Calculated properties

## substitutional F at the O site in a-InGaZnO with In:Ga:Zn = 5:1:3, on the oxygen site formerly bound to gallium at 1.92 Å, zinc at 2.14 Å and indium at 2.26 and 2.28 Å
DFT-r2SCAN results
remark: a learned potential made the glass; not checked against measurements; one site in one model; in a larger cell the conduction band may take its electrons
(+/−) CTL below the CBM: -0.95 eV

## decomposition of surface-bound Mo(CH$_2$CHCH$_2$)$_4$ to surface-bound Mo(CH$_2$CHCH$_2$)$_3$(CH$_2$CHCH) and hydrogen adatom on Mo(110)
r2SCAN+rVV10//rev-vdW-DF2 results
remark: the same calculation in rev-vdW-DF2 missed its lab check; the barrier may be too low, as DFT didn't follow the whole path
reaction barrier measured from the adsorbed reactant: 0.66 eV
transition-state energy relative to the gas-phase reactant: -2.29 eV